A neutral S antisite on the Sn site (S(Sn)) in SnSrS2F in P4/nmm, No. 129 (40-atom supercell, referenced to the pure elements) was studied in r2SCAN+SOC (remark: doubtful), where its defect formation enthalpy ΔHf equals 1.76 eV.